Relaxed structures from a DFT study of these cases:
- GaCl3 adsorbed on a full inhibitor layer of aniline (bound by aniline + OH* → C6H6N* + H2O; 4.5 per nm²) on amorphous Al2O3 with 7.2 OH per nm²
- the reaction GaCl3 → GaCl2* + Cl* at a full inhibitor layer of aniline (bound by aniline + OH* → C6H6N* + H2O; 4.5 per nm²) on amorphous Al2O3 with 7.2 OH per nm²
- the reaction O-H* + GaCl3 → O-GaCl2* + HCl at a full inhibitor layer of aniline (bound by aniline + OH* → C6H6N* + H2O; 4.5 per nm²) on amorphous Al2O3 with 7.2 OH per nm²
- the reaction [C6H6N]* + GaCl3 → Cl* + [C6H6N]GaCl2 at a full inhibitor layer of aniline (bound by aniline + OH* → C6H6N* + H2O; 4.5 per nm²) on amorphous Al2O3 with 7.2 OH per nm²
- GaCl3 adsorbed on a full inhibitor layer of aniline (bound by aniline + OH* → C6H6N* + H2O; 4.5 per nm²), less one molecule per cell, on amorphous Al2O3 with 7.2 OH per nm²
- the reaction GaCl3 → GaCl2* + Cl* at a full inhibitor layer of aniline (bound by aniline + OH* → C6H6N* + H2O; 4.5 per nm²), less one molecule per cell, on amorphous Al2O3 with 7.2 OH per nm²
- the reaction O-H* + GaCl3 → O-GaCl2* + HCl at a full inhibitor layer of aniline (bound by aniline + OH* → C6H6N* + H2O; 4.5 per nm²), less one molecule per cell, on amorphous Al2O3 with 7.2 OH per nm²
- the reaction [C6H6N]* + GaCl3 → Cl* + [C6H6N]GaCl2 at a full inhibitor layer of aniline (bound by aniline + OH* → C6H6N* + H2O; 4.5 per nm²), less one molecule per cell, on amorphous Al2O3 with 7.2 OH per nm²

They can include metastable forms and reference structures, such as a clean host or a free molecule. Learned potentials proposed many of the starting structures, and made any amorphous part.

A slab (Al36C30Cl3GaH39N5O56), relaxed in r2SCAN+rVV10 with the first 52 atoms held:
170
Lattice="10.3634 0 0 -0.0736 10.699 0 0 0 30" pbc="T T F"
H 0.559 4.656 6
H 9.607 0.713 6.199
H 5.632 10.403 6.731
O 0.467 5.129 6.829
O 9.748 10.666 6.761
H 9.216 6.821 7.071
O 5.081 10.394 7.52
H 5.85 3.325 7.611
H 1.074 0.032 7.696
O 8.667 6.339 7.703
O 9.895 2.857 7.856
O 7.309 9.059 7.923
O 7.394 1.112 8.008
O 5.21 2.731 8.013
O 2.407 3.369 8.13
Al 9.449 4.684 8.081
Al 1.776 5.05 8.104
O 2.843 6.349 8.106
Al 8.641 10.293 8.097
O 1.708 0.529 8.281
Al 1.059 2.227 8.485
Al 5.694 1.061 8.626
O 7.882 4.029 8.639
O 9.609 8.793 8.656
Al 8.473 2.212 8.85
Al 5.698 9.097 8.78
Al 8.071 7.672 8.858
O 3.776 9.044 9.201
Al 3.864 3.176 9.336
O 0.419 4.942 9.326
O 9.387 0.712 9.424
Al 3.141 7.388 9.432
O 4.031 1.361 9.509
O 6.329 7.542 9.528
Al 2.936 10.63 9.5
O 5.972 10.427 9.972
Al 6.879 4.149 10.114
O 0.801 2.328 10.245
O 5.134 4.168 10.174
Al 10.305 8.272 10.16
O 1.593 7.613 10.329
O 9.011 7.104 10.36
O 7.605 2.534 10.503
O 2.728 4.054 10.619
Al 0.226 0.58 10.739
O 4.096 6.629 10.674
Al 0.954 4.024 10.781
O 1.936 10.629 10.955
O 7.274 5.504 11.122
Al 5.875 6.843 11.183
O 9.971 9.604 11.252
Al 4.009 4.947 11.604
Al 5.894 10.118 11.633
Al 8.89 5.947 11.696
O 10.013 4.542 11.902
Al 8.038 1.813 12.084
Al 2.012 7.241 12.099
O 9.739 1.279 12.242
O 6.398 8.464 12.21
O 4.409 10.559 12.483
O 6.889 0.559 12.588
O 5.273 5.938 12.592
O 0.277 7.398 12.646
O 4.516 3.558 12.746
O 2.517 5.64 12.663
Al 2.564 10.399 12.666
Al 10.123 9.098 12.893
O 2.741 8.564 13.032
O 2.329 1.429 13.242
O 7.676 3.157 13.157
O 8.587 5.922 13.514
O 0.877 10.211 13.564
Al 6.03 3.386 13.716
Al 9.583 4.309 13.735
Al 0.403 1.178 13.781
Al 3.541 2.526 13.783
Al 7.125 8.542 13.886
Al 5.442 0.248 13.999
O 8.874 8.571 13.995
O 0.309 2.928 14.164
H 1.213 3.291 14.332
Al 5.183 6.184 14.278
O 0.508 5.426 14.435
O 5.149 1.926 14.462
Al 2.27 5.442 14.49
Al 9.995 6.98 14.461
O 2.672 3.69 14.818
O 3.605 6.682 14.805
O 6.525 7.178 14.785
O 6.719 10.032 14.826
O 6.057 4.732 14.884
Al 2.937 8.375 14.918
O 4.038 9.939 14.869
O 9.351 1.076 15.032
Al 7.639 5.631 15.103
O 1.093 7.94 15.134
O 8.654 4.114 15.346
Al 8.109 0.06 15.803
H 4 10.091 15.833
H 6.774 2.146 16.054
Al 9.15 2.586 16.06
N 8.84 6.744 16.11
H 1.073 7.904 16.103
Cl 1.846 0.956 16.24
H 8.51 7.709 16.218
N 7.464 1.679 16.652
Ga 2.141 3.215 16.671
N 2.966 8.694 16.836
H 9.918 9.915 16.823
Cl 2.086 5.539 16.892
H 4.961 6.903 17.042
N 8.934 9.731 17.014
H 2.353 9.46 17.104
H -0.001 4.236 17.218
H 5.659 10.395 17.211
N 0.183 3.228 17.289
C 9.038 6.321 17.481
H 7.178 5.222 17.555
Cl 3.979 3.05 17.781
H 0.488 7.43 17.832
C 6.756 1.46 17.905
C 5.877 0.393 18.033
C 4.459 7.127 17.976
C 3.417 8.069 17.984
C 8.049 5.567 18.114
H 6.831 8.561 18.221
C 10.091 6.791 18.26
C 8.787 9.451 18.381
H 9.187 1.413 18.747
C 0.284 2.975 18.731
H 7.6 3.155 18.859
C 7.631 8.855 18.893
H 0.361 10.206 18.887
C 6.918 2.33 18.97
H 1.823 4.459 19.086
H 5.545 5.652 19.059
C 4.794 6.426 19.122
C 5.187 0.193 19.22
C 2.82 8.341 19.232
C 9.844 2.032 19.341
H 2.035 9.087 19.282
C 9.826 9.735 19.273
H 4.449 10.043 19.311
C 1.177 3.711 19.519
C 8.104 5.317 19.482
C 10.173 6.497 19.611
H 7.294 4.792 19.969
C 6.238 2.129 20.162
C 9.171 5.772 20.233
H 0.652 6.87 20.176
C 5.368 1.055 20.29
C 4.171 6.679 20.339
C 7.499 8.619 20.252
C 3.193 7.668 20.384
H 6.583 8.167 20.614
C 9.706 9.465 20.627
C 9.845 1.887 20.725
C 1.223 3.519 20.89
H 6.391 2.815 20.988
C 8.531 8.927 21.133
H 4.83 0.891 21.215
H 9.162 1.178 21.174
H 4.449 6.127 21.228
H 9.217 5.571 21.296
H 2.703 7.911 21.321
H 0.169 9.702 21.289
C 0.354 2.626 21.506
H 1.925 4.103 21.474
H 8.427 8.725 22.193
H 0.362 2.504 22.582

A slab (Al36C30Cl3GaH39N5O56), relaxed in r2SCAN+rVV10 with the first 52 atoms held:
170
Lattice="10.3634 0 0 -0.0736 10.699 0 0 0 30" pbc="T T F"
H 0.559 4.656 6
H 9.607 0.713 6.199
H 5.632 10.403 6.731
O 0.467 5.129 6.829
O 9.748 10.666 6.761
H 9.216 6.821 7.071
O 5.081 10.394 7.52
H 5.85 3.325 7.611
H 1.074 0.032 7.696
O 8.667 6.339 7.703
O 9.895 2.857 7.856
O 7.309 9.059 7.923
O 7.394 1.112 8.008
O 5.21 2.731 8.013
O 2.407 3.369 8.13
Al 9.449 4.684 8.081
Al 1.776 5.05 8.104
O 2.843 6.349 8.106
Al 8.641 10.293 8.097
O 1.708 0.529 8.281
Al 1.059 2.227 8.485
Al 5.694 1.061 8.626
O 7.882 4.029 8.639
O 9.609 8.793 8.656
Al 8.473 2.212 8.85
Al 5.698 9.097 8.78
Al 8.071 7.672 8.858
O 3.776 9.044 9.201
Al 3.864 3.176 9.336
O 0.419 4.942 9.326
O 9.387 0.712 9.424
Al 3.141 7.388 9.432
O 4.031 1.361 9.509
O 6.329 7.542 9.528
Al 2.936 10.63 9.5
O 5.972 10.427 9.972
Al 6.879 4.149 10.114
O 0.801 2.328 10.245
O 5.134 4.168 10.174
Al 10.305 8.272 10.16
O 1.593 7.613 10.329
O 9.011 7.104 10.36
O 7.605 2.534 10.503
O 2.728 4.054 10.619
Al 0.226 0.58 10.739
O 4.096 6.629 10.674
Al 0.954 4.024 10.781
O 1.936 10.629 10.955
O 7.274 5.504 11.122
Al 5.875 6.843 11.183
O 9.971 9.604 11.252
Al 4.009 4.947 11.604
Al 5.888 10.115 11.635
Al 8.888 5.946 11.695
O 10.006 4.535 11.893
Al 8.037 1.809 12.08
Al 2.011 7.253 12.092
O 9.739 1.277 12.25
O 6.404 8.471 12.222
O 4.41 10.576 12.491
O 6.891 0.554 12.586
O 2.519 5.654 12.644
O 5.267 5.942 12.593
O 0.28 7.405 12.642
Al 2.573 10.407 12.657
O 4.51 3.55 12.752
Al 10.13 9.101 12.9
O 2.749 8.566 13.032
O 2.334 1.438 13.245
O 7.676 3.144 13.156
O 8.583 5.918 13.507
O 0.893 10.215 13.565
Al 6.031 3.376 13.71
Al 9.594 4.304 13.725
Al 0.427 1.185 13.766
Al 3.544 2.529 13.819
Al 7.133 8.552 13.91
Al 5.482 0.247 14.004
O 8.888 8.564 14.012
O 0.336 2.931 14.156
Al 5.183 6.181 14.283
H 1.23 3.302 14.35
O 0.507 5.434 14.39
O 5.16 1.921 14.472
Al 2.259 5.466 14.454
Al 9.99 6.979 14.469
O 2.7 3.752 14.823
O 3.599 6.66 14.827
O 6.518 7.18 14.786
O 6.786 10.069 14.842
O 6.064 4.725 14.864
Al 2.956 8.362 14.915
O 4.169 9.834 14.864
O 9.469 1.045 15.106
Al 7.64 5.616 15.087
O 1.095 7.946 15.133
O 8.687 4.096 15.332
Al 8.18 0.051 15.847
H 4.24 9.852 15.842
H 6.838 2.128 16.126
Al 9.216 2.589 16.081
N 8.819 6.715 16.119
H 1.073 7.914 16.102
H 8.511 7.685 16.249
Cl 2.223 1.123 16.272
N 7.566 1.694 16.702
Ga 2.234 3.368 16.698
N 3.006 8.763 16.815
Cl 1.86 5.641 16.887
H 2.494 9.63 16.963
H 5.104 0.797 17.113
N 8.845 9.647 17.101
H 9.861 9.686 17.069
H 6.944 5.088 17.187
N 0.236 3.174 17.334
H -0.002 4.169 17.392
H 4.585 6.65 17.449
C 8.81 6.191 17.471
Cl 4.117 3.545 17.765
H 6.378 8.897 17.811
C 7.742 5.379 17.875
C 5.641 0.98 18.038
C 6.937 1.485 17.995
C 3.227 8.207 18.065
H 0.173 7.252 18.178
C 4.056 7.096 18.284
H 0.108 0.717 18.44
C 9.723 6.589 18.439
C 8.404 9.335 18.399
C 7.077 8.974 18.64
C 0.604 2.779 18.689
C 0.537 1.457 19.104
H 2.004 9.665 19.052
C 7.6 1.764 19.18
H 8.602 2.167 19.163
H 1.248 4.761 19.234
C 7.603 4.958 19.189
C 2.59 8.761 19.192
H 3.981 0.425 19.265
C 5.001 0.788 19.251
H -0.032 9.536 19.303
H 6.762 4.334 19.461
C 4.146 6.516 19.54
C 9.281 9.361 19.488
C 1.151 3.734 19.552
H 4.767 5.638 19.665
C 9.582 6.177 19.758
C 6.638 8.728 19.933
C 8.534 5.355 20.139
H 5.598 8.483 20.094
C 0.987 1.102 20.371
C 5.662 1.071 20.438
C 6.966 1.546 20.398
C 2.697 8.19 20.45
H 10.304 6.522 20.49
C 3.461 7.04 20.633
H 0.906 0.074 20.698
C 1.604 3.372 20.81
C 8.842 9.108 20.776
C 7.51 8.801 21.012
C 1.525 2.051 21.228
H 8.431 5.039 21.171
H 7.504 1.757 21.316
H 2.183 8.646 21.29
H 5.168 0.908 21.388
H 2.031 4.133 21.452
H 3.55 6.583 21.612
H 9.552 9.136 21.597
H 7.153 8.612 22.018
H 1.875 1.761 22.211

A slab (Al36C30H39N5O56), relaxed in r2SCAN+rVV10 with the first 52 atoms held:
166
Lattice="10.3634 0 0 -0.0736 10.699 0 0 0 30" pbc="T T F"
H 0.559 4.656 6
H 9.607 0.713 6.199
H 5.632 10.403 6.731
O 0.467 5.129 6.829
O 9.748 10.666 6.761
H 9.216 6.821 7.071
O 5.081 10.394 7.52
H 5.85 3.325 7.611
H 1.074 0.032 7.696
O 8.667 6.339 7.703
O 9.895 2.857 7.856
O 7.309 9.059 7.923
O 7.394 1.112 8.008
O 5.21 2.731 8.013
O 2.407 3.369 8.13
Al 9.449 4.684 8.081
Al 1.776 5.05 8.104
O 2.843 6.349 8.106
Al 8.641 10.293 8.097
O 1.708 0.529 8.281
Al 1.059 2.227 8.485
Al 5.694 1.061 8.626
O 7.882 4.029 8.639
O 9.609 8.793 8.656
Al 8.473 2.212 8.85
Al 5.698 9.097 8.78
Al 8.071 7.672 8.858
O 3.776 9.044 9.201
Al 3.864 3.176 9.336
O 0.419 4.942 9.326
O 9.387 0.712 9.424
Al 3.141 7.388 9.432
O 4.031 1.361 9.509
O 6.329 7.542 9.528
Al 2.936 10.63 9.5
O 5.972 10.427 9.972
Al 6.879 4.149 10.114
O 0.801 2.328 10.245
O 5.134 4.168 10.174
Al 10.305 8.272 10.16
O 1.593 7.613 10.329
O 9.011 7.104 10.36
O 7.605 2.534 10.503
O 2.728 4.054 10.619
Al 0.226 0.58 10.739
O 4.096 6.629 10.674
Al 0.954 4.024 10.781
O 1.936 10.629 10.955
O 7.274 5.504 11.122
Al 5.875 6.843 11.183
O 9.971 9.604 11.252
Al 4.009 4.947 11.604
Al 5.883 10.105 11.635
Al 8.89 5.938 11.703
O 10.061 4.569 11.937
Al 8.009 1.81 12.084
Al 1.999 7.279 12.094
O 9.73 1.309 12.219
O 6.386 8.45 12.204
O 4.394 10.53 12.501
O 6.886 0.534 12.581
O 2.499 5.664 12.582
O 5.243 5.954 12.616
O 4.497 3.547 12.731
O 0.286 7.425 12.676
Al 2.553 10.397 12.686
Al 10.098 9.117 12.899
O 7.603 3.126 13.141
O 2.735 8.556 13.082
O 2.357 1.388 13.378
O 8.639 5.926 13.517
O 0.858 10.238 13.544
Al 0.392 1.221 13.725
Al 5.996 3.374 13.705
Al 3.517 2.583 13.849
Al 9.733 4.372 13.794
Al 7.095 8.533 13.89
Al 5.407 0.239 14.01
O 8.844 8.588 13.987
O 0.411 2.958 14.161
Al 2.308 5.368 14.329
Al 5.152 6.164 14.316
O 5.125 1.92 14.472
Al 9.986 7.036 14.494
H 1.301 3.257 14.567
O 0.588 5.517 14.558
O 2.719 3.771 14.82
O 6.507 7.159 14.784
O 6.688 10.031 14.817
O 6.05 4.713 14.89
O 3.525 6.608 14.881
O 4.031 9.9 14.936
O 9.413 1.027 14.999
Al 2.887 8.346 14.966
Al 7.651 5.587 15.075
O 1.031 8.054 15.186
O 8.705 4.1 15.292
Al 8.126 0.049 15.744
H 6.799 2.1 15.894
H 4.185 9.905 15.9
Al 9.175 2.558 16.024
N 8.842 6.711 16.08
H 0.939 8.158 16.144
H 8.427 7.624 16.287
N 7.482 1.708 16.545
H 4.89 1.247 16.846
N 2.964 8.647 16.882
H 0.576 3.771 16.952
N 8.779 9.645 16.985
H 9.791 9.69 17.02
H 4.163 6.233 17.1
N 0.204 2.846 17.154
H 2.553 9.538 17.154
H 0.927 6.554 17.31
C 9.173 6.153 17.371
H 6.213 9.187 17.523
C 5.422 1.284 17.792
C 6.782 1.597 17.801
H 7.115 5.65 17.763
C 0.096 6.172 17.893
C 3.829 6.661 18.036
C 3.182 7.91 18.038
C 8.136 5.63 18.144
C 8.261 9.178 18.196
C 0.811 2.364 18.296
H 2.253 3.96 18.392
C 6.884 8.994 18.356
H 9.982 0.579 18.491
C 0.398 1.185 18.936
C 1.857 3.088 18.902
H 3.697 0.797 18.961
C 4.751 1.043 18.979
C 7.447 1.729 19.012
H 8.491 2.014 19.033
H 10.177 8.959 19.148
H 4.577 5.016 19.175
C 0.333 5.709 19.182
C 4.064 5.972 19.219
C 2.766 8.412 19.289
C 9.102 8.874 19.274
H 2.269 9.377 19.328
C 8.378 5.135 19.416
H 1.333 5.763 19.587
C 6.367 8.581 19.574
H 5.298 8.474 19.681
C 9.664 5.18 19.941
H 7.558 4.734 19.999
C 0.899 0.838 20.186
C 5.427 1.127 20.19
C 6.769 1.484 20.201
C 2.338 2.745 20.151
C 3.657 6.487 20.446
C 3.002 7.716 20.463
C 8.578 8.444 20.482
H 3.117 3.352 20.6
C 7.205 8.308 20.647
H 0.438 10.648 20.674
C 1.85 1.626 20.823
H 9.863 4.8 20.936
H 4.905 0.92 21.116
H 7.306 1.564 21.139
H 9.254 8.203 21.295
H 3.847 5.947 21.365
H 2.672 8.144 21.404
H 6.791 7.977 21.592
H 2.215 1.366 21.809

A slab (Al36C24ClH33N4O56), relaxed in r2SCAN+rVV10 with the first 52 atoms held:
154
Lattice="10.3634 0 0 -0.0736 10.699 0 0 0 30" pbc="T T F"
H 0.559 4.656 6
H 9.607 0.713 6.199
H 5.632 10.403 6.731
O 0.467 5.129 6.829
O 9.748 10.666 6.761
H 9.216 6.821 7.071
O 5.081 10.394 7.52
H 5.85 3.325 7.611
H 1.074 0.032 7.696
O 8.667 6.339 7.703
O 9.895 2.857 7.856
O 7.309 9.059 7.923
O 7.394 1.112 8.008
O 5.21 2.731 8.013
O 2.407 3.369 8.13
Al 9.449 4.684 8.081
Al 1.776 5.05 8.104
O 2.843 6.349 8.106
Al 8.641 10.293 8.097
O 1.708 0.529 8.281
Al 1.059 2.227 8.485
Al 5.694 1.061 8.626
O 7.882 4.029 8.639
O 9.609 8.793 8.656
Al 8.473 2.212 8.85
Al 5.698 9.097 8.78
Al 8.071 7.672 8.858
O 3.776 9.044 9.201
Al 3.864 3.176 9.336
O 0.419 4.942 9.326
O 9.387 0.712 9.424
Al 3.141 7.388 9.432
O 4.031 1.361 9.509
O 6.329 7.542 9.528
Al 2.936 10.63 9.5
O 5.972 10.427 9.972
Al 6.879 4.149 10.114
O 0.801 2.328 10.245
O 5.134 4.168 10.174
Al 10.305 8.272 10.16
O 1.593 7.613 10.329
O 9.011 7.104 10.36
O 7.605 2.534 10.503
O 2.728 4.054 10.619
Al 0.226 0.58 10.739
O 4.096 6.629 10.674
Al 0.954 4.024 10.781
O 1.936 10.629 10.955
O 7.274 5.504 11.122
Al 5.875 6.843 11.183
O 9.971 9.604 11.252
Al 4.009 4.947 11.604
Al 5.877 10.109 11.637
Al 8.892 5.938 11.708
O 10.062 4.555 11.95
Al 8.006 1.808 12.088
Al 1.992 7.277 12.093
O 9.736 1.327 12.207
O 6.376 8.451 12.207
O 4.385 10.536 12.502
O 6.883 0.531 12.585
O 2.496 5.662 12.578
O 5.244 5.952 12.617
O 4.49 3.548 12.735
O 0.276 7.422 12.668
Al 2.545 10.394 12.687
Al 10.088 9.114 12.9
O 2.729 8.551 13.081
O 7.598 3.12 13.153
O 2.321 1.404 13.347
O 8.626 5.923 13.519
O 0.855 10.229 13.545
Al 0.378 1.209 13.714
Al 5.987 3.371 13.713
Al 3.498 2.578 13.833
Al 9.722 4.376 13.804
Al 7.084 8.531 13.894
Al 5.387 0.237 14.021
O 8.833 8.579 13.984
O 0.346 2.924 14.3
Al 2.298 5.362 14.323
Al 5.146 6.161 14.317
O 5.103 1.92 14.476
O 0.58 5.517 14.534
Al 9.975 7.035 14.494
H 1.275 3.246 14.646
O 2.672 3.751 14.798
O 6.501 7.157 14.793
O 6.659 10.019 14.829
O 9.338 0.98 14.907
O 6.042 4.712 14.896
O 3.516 6.599 14.877
O 3.985 9.927 14.929
Al 2.877 8.34 14.965
Al 7.642 5.598 15.091
O 1.023 8.046 15.192
O 8.69 4.114 15.306
Al 8.096 0.043 15.758
H 6.786 2.101 15.893
Al 9.19 2.532 15.894
H 4.113 9.94 15.897
N 8.857 6.707 16.09
H 0.923 8.124 16.152
H 8.454 7.619 16.325
N 7.491 1.723 16.527
N 2.983 8.639 16.873
N 8.793 9.668 16.996
H 4.995 2.467 17.065
H 1.013 6.261 17.089
H 4.357 6.324 17.071
H 9.797 9.799 17.055
H 2.516 9.5 17.153
Cl 0.324 2.374 17.409
C 9.244 6.119 17.357
H 6.227 9.234 17.542
C 6.905 1.84 17.836
C 0.204 5.98 17.752
H 7.188 5.837 17.931
C 5.568 2.224 17.955
C 3.961 6.696 18.006
C 3.222 7.891 18.021
C 8.23 5.697 18.218
C 8.278 9.228 18.215
C 6.899 9.054 18.38
H 8.68 1.257 18.894
C 7.642 1.55 18.98
C 0.508 5.449 19
H 4.803 5.084 19.126
C 4.97 2.294 19.208
C 4.213 5.994 19.177
H 10.194 9.051 19.177
H 3.929 2.588 19.282
H 1.547 5.35 19.291
C 2.746 8.332 19.271
C 9.119 8.955 19.3
H 2.188 9.264 19.32
C 8.532 5.158 19.458
C 6.38 8.669 19.606
H 5.309 8.565 19.718
C 9.86 5.039 19.855
H 7.73 4.835 20.111
C 7.037 1.625 20.227
C 5.702 1.992 20.35
C 3.733 6.442 20.403
C 2.994 7.621 20.434
C 8.594 8.55 20.517
C 7.219 8.415 20.683
H 10.103 4.617 20.823
H 7.617 1.379 21.108
H 5.235 2.039 21.326
H 3.936 5.89 21.311
H 9.268 8.333 21.338
H 2.609 7.998 21.375
H 6.806 8.105 21.635

A slab (Al36C24Cl3GaH34N4O57), relaxed in r2SCAN+rVV10 with the first 52 atoms held:
159
Lattice="10.3634 0 0 -0.0736 10.699 0 0 0 30" pbc="T T F"
H 0.559 4.656 6
H 9.607 0.713 6.199
H 5.632 10.403 6.731
O 0.467 5.129 6.829
O 9.748 10.666 6.761
H 9.216 6.821 7.071
O 5.081 10.394 7.52
H 5.85 3.325 7.611
H 1.074 0.032 7.696
O 8.667 6.339 7.703
O 9.895 2.857 7.856
O 7.309 9.059 7.923
O 7.394 1.112 8.008
O 5.21 2.731 8.013
O 2.407 3.369 8.13
Al 9.449 4.684 8.081
Al 1.776 5.05 8.104
O 2.843 6.349 8.106
Al 8.641 10.293 8.097
O 1.708 0.529 8.281
Al 1.059 2.227 8.485
Al 5.694 1.061 8.626
O 7.882 4.029 8.639
O 9.609 8.793 8.656
Al 8.473 2.212 8.85
Al 5.698 9.097 8.78
Al 8.071 7.672 8.858
O 3.776 9.044 9.201
Al 3.864 3.176 9.336
O 0.419 4.942 9.326
O 9.387 0.712 9.424
Al 3.141 7.388 9.432
O 4.031 1.361 9.509
O 6.329 7.542 9.528
Al 2.936 10.63 9.5
O 5.972 10.427 9.972
Al 6.879 4.149 10.114
O 0.801 2.328 10.245
O 5.134 4.168 10.174
Al 10.305 8.272 10.16
O 1.593 7.613 10.329
O 9.011 7.104 10.36
O 7.605 2.534 10.503
O 2.728 4.054 10.619
Al 0.226 0.58 10.739
O 4.096 6.629 10.674
Al 0.954 4.024 10.781
O 1.936 10.629 10.955
O 7.274 5.504 11.122
Al 5.875 6.843 11.183
O 9.971 9.604 11.252
Al 4.009 4.947 11.604
Al 5.873 10.108 11.639
Al 8.89 5.925 11.717
O 10.062 4.544 11.954
Al 8.008 1.805 12.087
Al 2.002 7.28 12.084
O 9.729 1.303 12.22
O 6.369 8.45 12.211
O 4.379 10.548 12.509
O 6.87 0.539 12.586
O 2.481 5.65 12.559
O 5.253 5.956 12.609
O 0.29 7.441 12.662
Al 2.539 10.396 12.68
O 4.484 3.583 12.779
Al 10.104 9.141 12.898
O 2.745 8.551 13.07
O 7.609 3.101 13.172
O 2.316 1.423 13.332
O 8.629 5.929 13.525
O 0.884 10.239 13.539
Al 0.373 1.224 13.741
Al 6.011 3.387 13.743
Al 3.52 2.544 13.802
Al 9.704 4.348 13.84
Al 7.102 8.515 13.889
Al 5.397 0.232 14.019
O 8.844 8.619 13.965
Al 2.277 5.405 14.304
Al 5.185 6.166 14.312
O 0.233 2.885 14.385
Al 9.978 7.035 14.426
O 5.096 1.917 14.479
O 0.575 5.509 14.525
O 2.611 3.722 14.798
O 3.537 6.572 14.799
O 6.526 7.163 14.83
O 6.661 10.006 14.813
H 1.653 3.358 14.859
O 6.047 4.722 14.902
Al 2.892 8.317 14.947
O 9.441 0.858 15.015
O 4 9.91 14.95
Al 7.659 5.629 15.216
O 1.033 8.007 15.191
O 8.658 4.153 15.354
Al 8.092 0.024 15.746
Al 9.284 2.551 15.829
H 6.756 2.069 15.887
O 8.943 6.752 15.928
H 4.212 9.891 15.897
H 0.95 7.887 16.153
H 1.904 1.479 16.275
H 8.668 7.547 16.409
N 7.491 1.685 16.478
N 3.126 8.379 16.84
H 3.857 5.783 17.042
H 5.97 9.093 17.126
N 8.586 9.554 17.064
H 5.141 2.708 17.203
H 2.783 9.266 17.204
H 9.574 9.652 17.285
C 1.837 1.346 17.351
N 10.178 2.686 17.419
H 3.726 0.35 17.48
C 2.968 6.043 17.599
C 2.543 7.384 17.638
C 7.003 1.828 17.817
Cl 6.8 5.537 17.932
C 2.85 0.683 18.027
C 5.743 2.378 18.045
C 0.772 1.945 18.057
H 9.642 3.227 18.09
C 6.478 8.944 18.072
H 2.634 4.033 18.242
C 7.874 9.147 18.156
C 2.294 5.061 18.31
C 1.464 7.692 18.489
H 1.173 8.737 18.585
H 8.756 1.01 18.747
C 7.775 1.433 18.908
C 1.212 5.378 19.121
H 4.703 8.322 19.062
C 0.819 6.704 19.226
C 5.77 8.494 19.155
C 5.27 2.539 19.339
C 2.82 0.513 19.406
C 8.522 8.915 19.391
C 0.768 1.784 19.461
H 4.297 2.982 19.5
H 9.58 9.132 19.474
H 0.698 4.61 19.686
H 3.629 0.005 19.916
H -0.005 6.962 19.88
H 10.33 2.243 20.031
C 1.762 1.074 20.114
Ga 6.517 5.978 20.081
C 7.294 1.59 20.2
C 6.043 2.15 20.425
C 6.435 8.166 20.368
C 7.822 8.458 20.472
Cl 4.581 5.498 20.886
H 7.913 1.284 21.036
H 1.721 0.976 21.193
Cl 8.197 5.182 21.176
H 5.85 8.053 21.276
H 5.677 2.298 21.434
H 8.329 8.288 21.414
